{"compound": "lone Co adatom on the Mo-alloyed Ru(0001) surface, with Mo in 25% of top-layer sites", "method": "r2SCAN+rVV10", "remark": "not checked against measurements; the added element's arrangement is assumed", "lowest hopping diffusion barrier [eV]": 0.355}